compound & symmetry & theory & V/N [Å^3/atom] \\
\hline
CrN2V & #25 & PBE & 8.3 \\